added chlorine atom in amorphous W2C, in one cell, at the most stable site, with nearby atoms W 2.36, W 2.36, W 2.44, W 2.50, C 2.63, W 2.88 Å away by DFT-r2SCAN (remark: a most stable site has a host atom moved to another place, and a lower one may have been missed; a learned potential made the glass) => Cl Bader charge -0.74 e, approximate partial volume of Cl 15.1 Å^3, displacement of the most displaced host atom (C) 2.50 Å
pristine tungsten (110) substrate, C atom (in C5H5; bonded to H and 2 C, and to W of the surface; C-C 1.47 to 1.48 Å, C-surface W 2.36 Å; one of 2 alike) of the adsorbed product of the step CoCp2 → Co(C5H5)* + C5H5*, surface concentration Γ = 0.88 nm⁻² by r2SCAN ΔSCF on r2SCAN+rVV10 geometries (remark: its lab check passed, but had no case like this; the product may have lower forms) => binding energy of the C 1s photoemission line (zero at the Fermi level, calibrated using one measured line) 284.21 eV
amorphous In-Ga mixed oxide with a molar In-to-Ga ratio of 1:5, O atom (bonded to 1 In and 3 Ga; to 1 In and 2 Ga without the defect; 3.57 Å from the defect) at interstitial H (charge -1; as a hydroxyl; nearest metals Ga at 2.5 Å, Ga at 2.5 Å, Ga at 2.6 Å, Ga at 2.6 Å and Ga at 3.0 Å) by HSE06 on r2SCAN geometries (remark: such values missed their lab check; a learned potential made the glass; metals trap two of the electrons, and in HSE06 such forms are almost never as stable as charge +1) => C_Q(¹⁷O) -3.39 MHz
GaN, Nb at the Ga position (NbGa), 1 × 10²⁰ cm⁻³ defects in the +1 charge state, 1 unpaired electron each, excluding scattering by free carriers by PBEsol (partly with r2SCAN force constants) + T-matrix and Boltzmann transport (remark: the same calculation in r2SCAN missed its lab check on dopants that give free carriers; the defect's scattering is probably a little low; leaves out scattering by the defect's spin or reorientation; from a small supercell, whose images affect the defect strongly; sensitive to a small gap between the defect's levels) => average phonon-defect scattering rate at 1 THz due to force-constant changes only 0.26 ns⁻¹, average phonon-defect scattering rate at 1.5 THz due to force-constant changes only 1.7 ns⁻¹, average phonon-defect scattering rate at 2 THz due to force-constant changes only 9.9 ns⁻¹, average phonon-defect scattering rate at 3 THz due to force-constant changes only 85 ns⁻¹, average phonon-defect scattering rate at 4 THz due to force-constant changes only 49 ns⁻¹, average phonon-defect scattering rate at 6 THz due to force-constant changes only 34 ns⁻¹
bare GaAs(001)-c(4×4) (β structure), reaction SbH3(g) → SbH2* + H* (dissociative adsorption) at the two atoms of one dimer (bare As and bare As), middle dimer in its block, cell area 1.28 nm² by RPBE//r2SCAN+rVV10 (remark: r2SCAN+rVV10 missed its lab check on barriers; other bonds change too) => Ea,rev 0.31 eV
second intermediate in the aqueous cleavage of the Si-C bond of SiF3-CH3 (a cluster model of a low-k organosilicate) by water, 6 further explicit waters, in pure water, associative path; at this point: adduct by B3LYP-D4/C-PCM => Si–C distance to the leaving group 1.860 Å, new Si–O bond length 1.684 Å, angle of the new bond relative to the bond to the leaving group 123 deg
amorphous SiO2 with 4.1 OH per nm², etch step (*O)3SiF + HF(g) + NH3(g) → (*O)2SiF2 + *OH + NH3(g) (HF breaking the Si-O back bond, with NH3 as the proton's relay), at a site where one Si atom starts bonded to F at 1.59, O at 1.60, O at 1.63, O at 1.63 Å, 1.45 nm² cell by HSE06-D3(BJ)//r2SCAN+rVV10 (remark: not checked against measurements; one patch of a glass that a learned potential made; one site of one small amorphous model; the reference surface relaxed to a lower form; the surface is metastable, as it has a lower form) => ΔE_rxn (separated reactants → separated products) -0.92 eV, minimum ΔE_rxn over the sites sampled (separated reactants → separated products) -1.54 eV, ΔE_rxn (separated reactants → adsorbed products, before desorption) -1.68 eV
the reaction NH3* → NH2* + H* on Ru(0001) precovered with 9.8 CO per nm², 1.02 nm² cell by rev-vdW-DF2 (remark: this method missed its lab check on clean surfaces' barriers; any barrier to entering the layer is left out) => TS energy vs. gas-phase reactant -0.02 eV
adsorbate-free rutile GeO2(110), etch step *GeBr + HBr(g) → *GeBr-Br + H (on 1 O) (HBr splitting its H-Br bond; once the site has reacted with 1 HBr), supercell cross-section 1.07 nm² by RPBE//r2SCAN+rVV10 (remark: not checked against measurements; other bonds change too; sensitive to the slab's thickness) => product energy minus the sum of the isolated reactant energies -0.50 eV
HfS2 (P-3m1) with As on 1.04% of the S sites (3.1×10²⁰ cm⁻³), bulk layered crystal, periodic array of neutral dopants, at the undoped r2SCAN+rVV10 lattice, no spin-orbit coupling by TASK on r2SCAN+rVV10 geometries (remark: not checked against measurements) => theoretical mean energy of the second-lowest minority-spin As p level in the gap (above the valence band edge) 0.86 eV, theoretical bottom of the second-lowest minority-spin As p level in the gap (above the valence band edge) 0.84 eV, theoretical top of the second-lowest minority-spin As p level in the gap (above the valence band edge) 0.87 eV, filling of the second-lowest minority-spin As p level in the gap 0.0 %, share on As of the second-lowest minority-spin As p level in the gap 37 %
splitting of the Ge–N bond of GeF3-NH2 (a molecular model of the oxidised surface of germanium nitride) on reaction with HCl in water, extra explicit H2O: 3, etchant: 1 mol/L, preassociated, mechanism: associative by ωB97M-V/SMD//B3LYP-D4 (remark: this method missed its lab check) => largest free energy barrier at 25 °C measured from the reactants or any preceding minimum 85.8 kJ mol⁻¹, lg(k/s⁻¹) per bond from Eyring theory at 25 °C and c(preassociated etchant) = 1 mol/L -2.2
Re_Ta in a-Cu50Ta50, mean across local environments, one per site by DFT-r2SCAN (remark: this method missed its lab check; a learned potential made the glass; only 1 site gave a value; sites were chosen for an easy hop of the host's atom) => ΔQ relative to Ta self-diffusion (ΔEm − Eb, vacancy mechanism, Eb > 0 for attraction) 1.54 eV